{"formula": "low-density a-InGaZnO₄ model with ρ = 5.24 g·cm⁻³", "case": "Zn atom (bonded to 4 O; 3.46 Å from the defect) at an O vacancy (charge +2; the missing O was bonded to 1 In and 2 Ga; nearest metals Ga at 1.9 Å, Ga at 2.0 Å, In at 2.6 Å, In at 3.0 Å and Zn at 3.5 Å)", "xc": "r2SCAN meta-GGA", "remark": "such values missed their lab check; a learned potential made the glass", "quadrupole coupling C_Q of ⁶⁷Zn [MHz]": -41.9, "field-gradient asymmetry η": 0.40}